amorphous indium gallium zinc oxide with an atomic ratio of In:Ga:Zn = 3:2:1, Ga atom (bonded to 4 O; 3.08 Å from the defect) at interstitial H (charge +1; as a hydroxyl; nearest metals Ga at 2.4 Å, Zn at 2.5 Å, Ga at 2.8 Å, Zn at 2.9 Å and Ga at 3.1 Å) | LAK on r2SCAN geometries (remark: such values missed their lab check; a learned potential made the glass) | ⁷¹Ga quadrupolar coupling constant C_Q: -18.2 MHz
gaseous GeH(OH)3, name: trihydroxygermane | G0W0@ωB97X-D3(BJ)//ωB97X-D3(BJ) | binding energy of the occupied level numbered 1 from the HOMO, degenerate sets counted once: 12.0 eV | binding energy of the occupied level numbered 2 from the HOMO, degenerate sets counted once: 12.4 eV | binding energy of the occupied level numbered 3 from the HOMO, degenerate sets counted once: 13.1 eV | binding energy of the occupied level numbered 4 from the HOMO, degenerate sets counted once: 13.5 eV | binding energy of the occupied level numbered 5 from the HOMO, degenerate sets counted once: 14.4 eV | binding energy of the occupied level numbered 6 from the HOMO, degenerate sets counted once: 14.8 eV
reaction TiCp2* → Ti(Cp)* + (Cp)* on Si-terminated C49-TiSi2(021) (axes a < c < b) | harmonic transition-state theory on rev-vdW-DF2 (remark: this method missed its lab check on barriers; the surface itself rearranges) | lg(k_fwd/s⁻¹) at 200 °C: 5.9 | lg(k_fwd/s⁻¹) at 300 °C: 7.3 | lg(k_fwd/s⁻¹) at 400 °C: 8.3
a Ga vacancy near the interface of SiO2 on the polar faces of GaN, 1.2 Å into the GaN from interface 2, the N face, (000-1), of GaN against SiO2, at a site bonded to 4 N | r²SCAN (remark: one site in one model; includes a wider rearrangement of the stack; not converged with the cell's size; the same calculation in HSE06 missed its lab check) | E(+3/+2) − E_V, with E_V of GaN: 0.44 eV | E(+2/+1) − E_V, with E_V of GaN: 0.85 eV | E(+1/0) − E_V, with E_V of GaN: 1.02 eV
(10-10) surface of fluorinated wurtzite-type ZnO, 11.9 F atoms/nm², ligand transfer F* + SiI4 → I* + SiFI3, which hands I to a top Zn atom (originally bonded to 4 F and 1 O), 1.34 nm² surface cell | transition-state theory on RPBE//r2SCAN+rVV10 (remark: r2SCAN+rVV10 missed its lab check on barriers; the surface is metastable, as it has a lower form) | log10 of the reaction rate per free site (s⁻¹) from the gas at 1 Torr and 150 °C: -15.5 | log10 of the reaction rate per free site (s⁻¹) from the gas at 1 Torr and 250 °C: -12.6 | log10 of the reaction rate per free site (s⁻¹) from the gas at 1 Torr and 350 °C: -10.5
SiC [P6₃mc], He interstitial at SF(4,1) on (0001), 4H polytype, Zhdanov notation read towards the Si face, charge state 0 | r2SCAN (VASP) | Bader atomic charge of He, minimum-energy site close to the fault's middle: -0.1 e | shortest He–Si distance at the lowest-energy site near the fault centre: 2.010 Å
gaseous SiH3(NCO), name: (isocyanato)silane | G0W0@ωB97X-D3(BJ)//ωB97X-D3(BJ) (remark: not checked against measurements) | binding energy of the occupied level numbered 6 from the HOMO, degenerate sets counted once: 20.8 eV | binding energy of the occupied level numbered 7 from the HOMO, degenerate sets counted once: 29.3 eV | binding energy of the occupied level numbered 8 from the HOMO, degenerate sets counted once: 34.0 eV
cubic Y₂O₃ [Ia-3], Va_O–N_O, charge +2, spin 1/2, about C1 symmetry, nucleus: O with 4 Y at 2.24 to 2.34 Å, 3.23 Å from the atom with the most spin | PBEsol on HSE06 geometries | isotropic hyperfine interaction with the oxygen-17 nucleus: -0.94 MHz | axial component of the ¹⁷O hyperfine tensor, (A∥ − A_iso)/2: -1.98 MHz | quadrupolar coupling constant χ of oxygen-17: -0.61 MHz | local spin population from Voronoi analysis: 0.011 electrons
an SnS-type monolayer of SnGeTe2 (Ge and Te above, Sn and Te below), in a form with the polar displacement turned along the zigzag axis, on the polar form's lattice | GGA-PBEsol (remark: not checked against measurements) | relative energy E_rel with the polar configuration as reference: 13.70 meV per 4-atom cell
Nb₄N₃ [I4/mmm], point defect Sc_Nb, lowest-energy inequivalent site | r²SCAN | net Bader charge of scandium: 1.69 e | local magnetic moment on Sc: 0 μ_B | V_rel: 1.2 Å^3 | shortest Sc-N interatomic distance: 2.16 Å
amorphous oxide of In and Zn in the atomic ratio 1:3, O atom (bonded to 1 In and 3 Zn at 1.96 to 2.14 Å), defect-free, melt-quenched sample 6 | LAK on r2SCAN geometries (remark: such values missed their lab check; a learned potential made the glass) | oxygen-17 quadrupolar coupling C_Q: -2.79 MHz
NH₂/NH-terminated β-Si₃N₄(0001) with 6.0 NH₂ nm⁻² and 6.0 NH nm⁻², Hf atom (in a molecule with no bond to the surface; bonded to 4 N) of intact adsorbed Hf(NEtMe)4, θ = 0.67 nm⁻² | PBEsol ΔSCF on r2SCAN+rVV10 geometries (remark: its lab check passed, but had no case like this; its calibration, in a metal, may not carry over; less sure for a transition metal in a compound) | E_B(Hf 4f7/2) (adsorbate-free surface E_vac = 0, calibrated to one experimental line): 19.36 eV
clean c-TaN(100) with a distorted structure, N atom (in C12H30N4W; bonded to C and W, and to Ta of the surface; one of 2 alike) of reacted W(NtBu)2(NMe2)2 (split into C10H24N3W (on N and Ta) and C2H6N (on Ta)), θ = 0.65 nm⁻² | RPBE ΔSCF on r2SCAN+rVV10 geometries (remark: its lab check passed, but had no case like this; the thin slab distorts; the surface is metastable, as it has a lower form; the slab is probably too thin, so it may be 0.4 eV off; other products may be lower) | N 1s binding energy (referenced to the Fermi level, calibrated to one measured line): 397.67 eV | ΔE_B(N 1s) relative to the substrate line: -0.78 eV
(101)-oriented alpha-cristobalite SiO₂ with a silanol number of 4.9 OH/nm2 (all single silanols), reaction Ge-O-H* + TiCl4 → Ge-O-TiCl3* + HCl (next cycle's ligand exchange; following O-H* + GeCl4 → O-GeCl3* + HCl and then O-GeCl3* + H2O → O-GeCl2(OH)* + HCl and then O-GeCl2(OH)* + H2O → O-GeCl(OH)2* + HCl and then O-GeCl(OH)2* + H2O → O-Ge(OH)3* + HCl; the grafted Ge is bonded to one O of the surface), 1.63 nm² supercell | transition-state theory on r2SCAN+rVV10 (remark: this method missed its lab check on barriers) | log10 of the reaction rate per free site (s⁻¹) from the gas phase at 1 Torr and 100 °C: 3.1 | log10 of the reaction rate per free site (s⁻¹) from the gas phase at 1 Torr and 200 °C: 2.7 | log10 of the reaction rate per free site (s⁻¹) from the gas phase at 1 Torr and 300 °C: 2.6 | log10 of the reaction rate per free site (s⁻¹) from the gas phase at 1 Torr and 400 °C: 2.5 | log10 of the rate constant (s⁻¹) for reaction from the adsorbed state at 100 °C: 4.7 | log10 of the rate constant (s⁻¹) for reaction from the adsorbed state at 200 °C: 6.5
gaseous ZnMe(Me-amd), name: (N,N'-dimethylacetamidinato)(methyl)zinc | binary-encounter-Bethe (BEB) theory on G0W0 levels//ωB97X-D3(BJ) (remark: not checked against measurements) | electron energy at the ionization cross section maximum: 80 eV
initially bare Si0.5Ge0.5(100), with buckled dimers (p(2×2)), after adsorbing 13.1 H per nm², reaction H(g) → H(surface), 1.23 nm² cell | RPBE//r2SCAN+rVV10 (remark: r2SCAN+rVV10 missed its lab check on metals; a rebuilt layer, which a real surface needn't reach; one random arrangement of the alloy) | average reaction energy from zero to this coverage: -2.54 eV
reaction AlH(Me-amd)* → Al(Me-amd)* + H* on Al-terminated NiAl(100), Me-amd: N,N'-dimethylacetamidinate | r2SCAN+rVV10//rev-vdW-DF2 (remark: the same calculation in rev-vdW-DF2 missed its lab check) | transition-state energy relative to the adsorbed reactant: 0.84 eV
pristine amorphous InGaZnO₄, reaction TiCl4 → TiCl3* + Cl* (dissociative adsorption), 1.16 nm² supercell | HSE06-D3(BJ)//r2SCAN+rVV10 (remark: one patch of a glass that a learned potential made) | calculated thin-slab E_g including surface states prior to reaction: 2.99 eV | pre-reaction HOMO level of the slab relative to E_vac: -8.03 eV | energy of the slab's lowest unoccupied state relative to the vacuum level before reaction: -5.04 eV | calculated thin-slab E_g at the TS including surface states: 3.04 eV | calculated post-reaction bandgap of the thin slab with surface states included and the products still adsorbed: 2.68 eV
free-standing ZrO₂ slab (parent phase: polar orthorhombic Pca21, orientation: (101), cation layers: 8), top and bottom surfaces each with 3 NH replacing oxygen per 37 Å² cell, polar direction c | HSE06 on r2SCAN+rVV10 geometries (remark: not checked against measurements) | relative energy of the parent bulk polymorph, referenced to bulk monoclinic P21/c: 62.7 meV per cation
monoclinic HfO₂ [P2₁/c], W_Hf–C_O, charge -2, spin 1, on the O site with 4 Hf at a mean 2.20 Å, about C1 symmetry, nucleus: C with 1 W at 2.04 Å and 3 Hf at 2.10 to 2.17 Å, part of the defect, 2.04 Å from the atom with the most spin | r2SCAN on HSE06 geometries | local spin population from Voronoi analysis: 0.089 electrons
amorphous In-Ga-Zn oxide (In:Ga:Zn = 2:1:3), O atom (bonded to 1 In and 3 Zn at 1.93 to 2.17 Å), defect-free, quenched sample 4 | LAK on r2SCAN geometries (remark: such values missed their lab check; a learned potential made the glass) | oxygen-17 quadrupolar coupling C_Q: -1.15 MHz
cubic InAs [F-43m], point defect Mo_In, defect conc. 1E20/cm3, q = +1, 2 unpaired e⁻, excl. free-carrier scattering | r2SCAN + T-matrix and Boltzmann transport (remark: this method missed its lab check on dopants that give free carriers; the defect's scattering is probably a little low; leaves out scattering by the defect's spin or reorientation; the host's gap nearly or wholly closes in this functional) | mean defect-induced phonon scattering rate at 0.5 THz: 0.034 ns⁻¹ | mean defect-induced phonon scattering rate at 1 THz: 1.5 ns⁻¹ | mean defect-induced phonon scattering rate at 1.5 THz: 18 ns⁻¹ | mean defect-induced phonon scattering rate at 2 THz: 57 ns⁻¹
CHCHC* → CHCC* + H* step on ZrSi₂(021) with Si termination and axes c < a < b | r2SCAN+rVV10//rev-vdW-DF2 (remark: the same calculation in rev-vdW-DF2 missed its lab check; a much lower path may exist) | transition-state energy relative to the adsorbed reactant: 1.52 eV
amorphous GeSe, reaction Ge-Se + H2 → Ge-H + H-Se of one molecule with one Ge-Se bond, at one 2.38 Å bond picked as typical, with the attacked Ge bonded to 2 Se and 2 Ge, and the leaving Se to 2 Ge at an angle of 105° to the bond | r2SCAN on r2SCAN+rVV10 geometries (remark: the same calculation in r2SCAN+rVV10 missed its lab check on reaction energies; a learned potential made the glass) | overall reaction energy from the free gas molecule and guest-free glass to the product (negative if downhill): 1.41 eV
surface reaction SiH₂I₂_ad → SiH₂I_ad + I_ad on Si-terminated NiSi₂(111) in the presence of 15.6 coadsorbed Ni per nm², surface cell area 1.15 nm² | RPBE//rev-vdW-DF2 (remark: it binds differently on the clean surface) | transition-state destabilisation relative to the clean surface, both energies referenced to the gas (positive = less stable): -1.90 eV
V_O near the m-ZrO₂(001)/a-SiO₂ interface, 0.8 Å into the monoclinic ZrO2 from interface 2, at a site bonded to 2 Zr, Fermi level at the VBM of monoclinic ZrO2, against O2 molecules | r²SCAN (remark: one site in one model; not checked against measurements) | formation energy of the defect with charge q = +2: -0.05 eV | formation energy of the defect with charge q = +1: 2.92 eV | formation energy of the defect with charge q = 0: 6.59 eV | formation energy of the defect with charge q = -1: 10.83 eV
3C polytype of SiC (F-43m) in which thallium substitutes for 1.56% of the carbon atoms (7.6×10²⁰ dopants per cm³), neutral dopants in a periodic supercell, undoped r2SCAN lattice parameters, without SOC | r²SCAN (remark: not checked against measurements; its carriers are neither clearly free nor bound) | calculated first moment of the lowest minority-spin in-gap impurity band above the VBM: 1.47 eV | calculated bottom of the lowest-lying minority-spin impurity band within the bandgap, relative to the VBM: 1.33 eV | calculated top of the lowest minority-spin impurity band in the gap above the valence band edge: 1.71 eV | occupied fraction of the lowest minority-spin defect band inside the band gap: 100 % | Tl weight of the lowest minority-spin impurity band in the band gap: 29 % | neighbor-atom character around Tl of the lowest in-gap impurity band in the minority-spin channel: 25 %
B1 MgO, point defect Tc_Mg, N↑ − N↓ equivalent to 2 μB at q = +1 and 1 μB at q = 0 | DD-r2SCAN | offset ΔQ of the potential energy curve minima for charge states +1 and 0: 1.09 amu^½ Å | max. atomic displacement, +1/0: 0.11 Å
added chlorine atom in amorphous TiN, in one cell, at the most stable site, with nearby atoms Ti 2.37, Ti 2.46, Ti 2.53, Ti 2.61, N 2.67, Ti 2.77 Å away, without zero-point energy | RPBE on rescaled r2SCAN geometries (remark: not checked against measurements; the glass itself settled at a site, which makes this unsure; a most stable site has a host atom moved to another place, and a lower one may have been missed; a learned potential made the glass) | energy change per atom on dissolving from Cl₂ gas into the most stable site: -0.91 eV
clean (0001) surface of ruthenium, band of the rock of CH3 bonded to Al and Ru (the lower in wavenumber of 2 such; one mode per cell) at the reacting site after the step AlMe3 → AlMe2* + Me*, cell area 1.0 nm² | rev-vdW-DF2 (remark: such values missed their lab check in r2SCAN+rVV10; the product may have lower forms) | ν̃_harm: 506 cm⁻¹
bixbyite In₂O₃, Fᵢ–Mg_In, charge -1, spin 1/2, on the In site with 6 O at a mean 2.18 Å, about C1 symmetry, nucleus: F with 2 In at 2.13 to 2.16 Å and 1 O at 2.33 Å, part of the defect, 2.33 Å from the atom with the most spin | HSE (remark: a lower, rearranged state exists; in a test radical the isotropic part was over 25% off the all-electron value) | isotropic ¹⁹F hyperfine coupling constant: 110 MHz | anisotropic hf coupling A_aniso of ¹⁹F (A∥ = A_iso + 2A_aniso): 102 MHz
free-standing Hf₀.₅Zr₀.₅O₂ slab (parent phase: polar orthorhombic Pca21, orientation: (001), cation layers: 6), P along c, Hf and Zr in alternate planes, 1×2 periodicity, 2 OH⁻ on the positive polar surface and 2 H⁺ on the negative polar surface, doping 1 Be_Hf and 1 V_O per 53 Å², dopant sites in the top cation layer of the negative polar surface | r2SCAN+rVV10 (remark: this method missed its lab check; includes a lasting rearrangement of the host; the doped film is only metastable with the dopants in the middle; includes a rearrangement of a face with the dopants in the middle) | segregation energy of beryllium relative to the middle of the film, negative if favourable: -1.971 eV per Be